DFT-LDA predicts that AsS2 (P21) (remark: doubtful: it includes the strain energy of another functional's geometry) has an E_form of -0.15 eV atom⁻¹.
r2SCAN+D3(BJ) predicts that NbMoS2Se2 (C2/m) has an E_form of -1.01 eV atom⁻¹.
r²SCAN gives ordered Ba1.5Sr0.5Au2Sn (C2, #5) an E_form of -0.80 eV atom⁻¹.
PET-OMat-S (machine-learned potential) gives Ti4Co16CuNi3 (P-43m, #215) an E_form of -0.11 eV atom⁻¹.
SCAN+rVV10 gives Ca2YZn3 (P4/mmm) (remark: doubtful: it includes the strain energy of another functional's geometry) an E_form of -0.33 eV atom⁻¹.
HSE gives Rb3BAs2 (C2/c, #15) an E_form of -0.39 eV atom⁻¹.
PET-OMat-S (machine-learned potential) predicts that Ni3AuSb8 (R-3, #148) has an E_form of -0.15 eV atom⁻¹.
r²SCAN predicts that FeCo4Pt (P6/mmm, #191) has an E_form of -0.08 eV atom⁻¹.
r²SCAN gives SrRuNiSi2 (I-4m2, #119) an E_form of -0.66 eV atom⁻¹.
GGA-PBEsol predicts that ordered In0.5Ga0.5O (R-3m, #166) has an E_form of -1.51 eV atom⁻¹.
HSE predicts that TiNb2Ru3 (P-3m1, #164) (remark: doubtful: it includes the strain energy of another functional's geometry) has an E_form of -0.53 eV atom⁻¹.
r²SCAN predicts that Sc2Cu2Sn (P4/mbm, #127) has an E_form of -0.48 eV atom⁻¹.
MS1 predicts that ordered Ca3Sn0.5Si0.5O (Fm-3m, #225) has an E_form of -1.57 eV atom⁻¹.
WC predicts that SnGe2SiS8 (P2) (remark: doubtful: it includes the strain energy of another functional's geometry) has an E_form of -0.41 eV atom⁻¹.
MACE-MPA-0 (machine-learned potential) gives NbRhSb (F-43m, #216) an E_form of -0.37 eV atom⁻¹.
MACE-MPA-0 (machine-learned potential) predicts that Ag4Co3IrTe8 (R-3m, #166) has an E_form of -0.09 eV atom⁻¹.
r²SCAN gives manganese distannide (I4/mcm, #140) (remark: doubtful: it includes the strain energy of another functional's geometry) an E_form of 0.08 eV atom⁻¹. When it is measured, the formation enthalpy is -27.4 kJ/mol (tetragonal, 298 K).
PET-OMat-S (machine-learned potential) gives TaV5Ni2 (P-4m2, #115) an E_form of -0.12 eV atom⁻¹.
HSE predicts that Sc2Co2Si (C2/c, #15) (remark: doubtful: it includes the strain energy of another functional's geometry) has an E_form of -0.37 eV atom⁻¹.
PET-OMAD-S (machine-learned potential) gives La6BiSe5 (C2/m, #12) an E_form of -1.72 eV atom⁻¹.
HSE gives ScRh6Ga5 (Cmmm, #65) (remark: doubtful: it includes the strain energy of another functional's geometry) an E_form of -1.05 eV atom⁻¹.
r2SCAN+SOC predicts that Ag7Au2 (C2/m, #12) has an E_form of -0.03 eV atom⁻¹.
r²SCAN predicts that La3RhSe2 (I4/mmm, #139) has an E_form of -1.74 eV atom⁻¹.
r²SCAN gives Cs2Ga2As2O (C2/m) an E_form of -0.99 eV atom⁻¹.
r2SCAN+rVV10 predicts that TaRh3 (P63/mmc, #194) (remark: doubtful: it includes the strain energy of another functional's geometry) has an E_form of -0.61 eV atom⁻¹.
r²SCAN gives ordered Mg2.5Zn0.5Ag2 (P4/mmm, #123) an E_form of -0.18 eV atom⁻¹.
OFR2 predicts that ordered CuIn0.5Ga0.5Se2 (I-4, #82) has an E_form of -0.40 eV atom⁻¹.
BLYP predicts that Mg3Rh2Zn4 (C2/m) (remark: doubtful: it includes the strain energy of another functional's geometry) has an E_form of -0.38 eV atom⁻¹.
r²SCAN predicts that HfTi2Ir2PdZnIn2 (Amm2, #38) has an E_form of -0.65 eV atom⁻¹.
r²SCAN gives PdNi2InSb (P3m1) an E_form of -0.25 eV atom⁻¹.
GGA-PBEsol gives ZrCr6P4 (P-6m2, #187) an E_form of -0.66 eV atom⁻¹.
r²SCAN gives Cs4CuBr3 (Cmmm, #65) an E_form of -1.44 eV atom⁻¹.